F lattice diffusion in face-centred cubic Cu was studied in DFT (r2SCAN) (remark: this method missed its lab check), where its energy of substitutional F above the most favourable F configuration there equals 0.00 eV, its energy of the F_Cu–V_Cu pair relative to the most stable F state there equals 0.45 eV and its relative energy of interstitial F, referenced to the most stable F state there equals 0.90 eV.